First-principles data

Neutral aluminum on the phosphorus site (next to 4 In) in In3AlN2P2 (space group #156) (32-atom cell, μi = μi(pure element)) was studied in DFT-PBEsol, where its defect formation energy equals 1.66 eV.
Ga5NPAs3 (space group #44) was studied in DFT-r2SCAN, where its hole eff. mass (directional harmonic avg.) equals 0.136 mₑ.
Ti4Co (space group #87) was studied in DFT-PBEsol, where its density of states N(E) averaged over approximately EF ± 0.4 eV equals 1.307 states/eV per atom.
Fr4AuCl3 (space group Cmmm) was studied in TASK, where its calculated maximum gap around the Fermi energy equals 5.322 eV and its calculated occupied-unoccupied gap equals 5.322 eV.
Zr4MoC4 (space group I4/m) was studied in DFT-PBEsol, where its volume per atom equals 13.3 Å3/atom.
Within r2SCAN+rVV10, germanium replacing oxygen (next to 6 Ba) in tribarium silicate (space group #140) (1 in every 20 substituted) is found to have a total spin moment per cell of 2 Bohr magnetons and a largest local spin magnetic moment μ_spin of 0.996 Bohr magnetons.
BaSrCuGe (space group R3m) was studied in DFT-PBEsol, where its density of states N(E) averaged over approximately EF ± 0.2 eV equals 0.819 states/eV per atom, its average vF equals 2.607 10⁵ m/s, its Hill-averaged shear modulus GH equals 7.87 GPa, its modulus of elasticity (Hill average) equals 20.64 GPa, its elastic stiffness constant C11 equals 48.03 GPa and its elastic stiffness constant C12 equals 6.64 GPa.
Fluorine replacing oxygen (site 3 of 4) in mullite-type Bi2Fe4O9 (1 in every 18 substituted) was studied in r2SCAN+rVV10 (remark: not the ground state; doubtful: it includes the strain energy of another functional's geometry), where its ΔE_sub equals -1.02 eV.
Tungsten replacing titanium in ZrTiGe (space group #139) (1 in every 10 substituted) was studied in r2SCAN-L (remark: doubtful: it includes the strain energy of another functional's geometry), where its ΔE_sub equals 0.32 eV.
The (100) surface of Pb2HfRuO6 (space group I4/m) (5.6 Å film) was studied in DFT-HSE06 (remark: doubtful: the run may have ended in a false, metastable or unconverged electronic or spin state), where its ionisation energy equals 5.61 eV.
Cadmium replacing indium in InGa2Al3As6 (space group #25) (1 in every 4 substituted) was studied in DFT-HSE06, where its calculated maximum gap around the Fermi energy equals 1.224 eV and its calculated occupied-unoccupied gap equals 0.000 eV.
Within DFT-r2SCAN, the (100) surface plane of Ba2CuN2 (space group #139) (t_film = 8.0 Å) is found to have a density of states N(E) averaged over approximately EF ± 0.2 eV of 0.796 states/eV per atom.